Simulation summary

GaZnAgTi (Pmmm)
functional: MS-B86bl
formation energy from the elements: -0.2 eV per atom

PtZr₂H₂ (I4/mmm)
functional: PBEsol
density of states N(E) averaged over approximately E_F ± 0.2 eV: 0.679 states/eV per atom
G_VRH: 36.83 GPa
Young's modulus (Voigt–Reuss–Hill average): 102.6 GPa
C11: 191.6 GPa
C12: 122.0 GPa
C13: 148.0 GPa

Ga₃InS₄Te₂ (Cm)
functional: optPBE-vdW
formation energy from the elements: -0.6 eV per atom

AlNb₄GeC₂ (P6̄m2)
functional: SG4
formation energy from the elements: -0.6 eV per atom

La2InGe (P4/mmm)
functional: r2SCAN
volume per atom: 28 Å³/atom

Ca4Bi2O (I4/mmm), +4.5% shear strain between [100] and [001]
functional: PBEsol+D3(BJ)
remark: doubtful
static ε_r: 27

Li6PO5Br (F-43m)
functional: HSE06
calculated E_g (direct): 6.965 eV

Ti2PtN (R-3m)
functional: HISS
volume per atom: 12 Å³/atom

InGa6Sb7 (R3m)
functional: PBEsol+D3
remark: doubtful: it includes the strain energy of another functional's geometry
formation energy from the elements: -0.1 eV per atom

RuW₃N₄ (P3m1)
functional: PBEsol
density of states N(E) averaged over approximately E_F ± 0.2 eV: 0.627 states/eV per atom

VTa₂GeSi₅ (C2)
functional: r2SCAN
crystallographic density D_x: 8.181 g/cm³
mean nearest-neighbour distance: 2.543 Å
a-axis lattice constant: 4.711 Å
b: 8.274 Å
lattice parameter c: 6.519 Å
lattice angle β of the conventional cell: 90.12 °

Mg₃PCl₃ (Pm3̄m)
functional: r2SCAN
incompressibility: 59 GPa

Al₂Ga₂P₃Sb (P3m1)
functional: HSE06
calculated energy gap: 0.5 eV

Sr2ScTaO6 (P4/mmm)
functional: PBEsol
lowest optical phonon frequency at Γ (imaginary shown as negative): -138.3 cm^-1
mean high-frequency relative permittivity: 4.801
long-wavelength refractive index n_∞ averaged over polarisation directions: 2.191
linear birefringence (e-ray index minus o-ray index): 0.017

Al₃BN₂P₂ (P4̄m2)
functional: PET-OMat-S+D3(BJ) (machine-learned potential)
volume per atom: 13 Å³/atom

GaNa₂F₅ (P4/mmm)
functional: PET-MAD-S 1.6 (machine-learned potential)
formation energy from the elements: -2.9 eV per atom

cadmoselite (CdSe), +1.5% uniaxial strain along [11-20]
functional: PBEsol
lowest optical phonon frequency at Γ (imaginary shown as negative): 32.99 cm^-1

Pt₂TiS₂Se₄ (P3m1), on the lattice of HfPt2S2Se4
functional: rVV10
remark: without LO-TO splitting
maximum zone-center phonon frequency (no LO-TO splitting): 294 cm^-1

Al₃Ag₂CuO₆ (C2/m)
functional: PBEsol
remark: doubtful
hole effective mass m_h* harmonically averaged over directions: 2.977 mₑ

ordered W₀.₅Mo₀.₅Ge₂ (C2/m)
functional: HSE06
density of states N(E) averaged over approximately E_F ± 0.2 eV: 0.087 states/eV per atom

NiAl4Pb (P4/mmm)
functional: PET-OMat-S (machine-learned potential)
volume per atom: 20 Å³/atom

Pt₄Sc₄GdLaMg₂ (C2/m)
functional: PBEsol
formation energy from the elements: -0.9 eV per atom

Ga₂In₃P₄Sb (R3m), -0.8% biaxial strain in the (0001) plane
functional: PBEsol
remark: without LO-TO splitting
maximum zone-center phonon frequency (no LO-TO splitting): 353 cm^-1

AuRb₂I (P4/mmm)
functional: PBEsol
incompressibility: 14 GPa